formula	case	theory	remark	minimum E_seg with respect to an equivalent bulk Al3Sc site (negative if bound) [eV]
Σ5 (210) symmetric tilt grain boundary about the [001] axis in L12 Al3Sc, with Cu substituting for Sc	0.89 solute atoms per nm²	DFT-PBEsol	not checked against measurements	-1.12